DFT results

| crystal | space group | system | theory | electron effective mass [m_e] |
|---|---|---|---|---|
| Rb2SBr4 | I4/mmm | +1.5% shear strain between [100] and [001] | rSCAN | 0.75 |
| Se (selenium) | C2/c, no. 15 | - | rev-vdW-DF2 | 0.25 |
| SnBi2HfO6 | R3 | - | PBEsol | 0.71 |
| Be3N2 | P63/mmc | +3% biaxial strain in the (0001) plane, other dimensions held | HSE06 | 0.34 |
| C5H9F4Hg2NO2 | P1, no. 1 | - | r2SCAN+D3(BJ) | 1.39 |
| Cu2ZnY2S5 | Cm, no. 8 | - | PBEsol | 0.48 |
| C18H18Cl2N2O2 | P-1, no. 2 | -3% biaxial strain in the (010) plane | r2SCAN+rVV10 | 3.35 |
| NaS (sodium disulfide) | Cmce, no. 64 | - | GLLB-SC | 0.82 |
| TiPt2S6 | P-31m, no. 162 | - | rev-vdW-DF2 | 1.33 |
| Ti3Ni3PtSb4 | Cm, no. 8 | - | PBEsol | 0.83 |
| CClN | Imm2, no. 44 | - | EV93 | 1.26 |
| MgLa2SiO6 | R-3, no. 148 | - | vdW-DF-cx | 0.96 |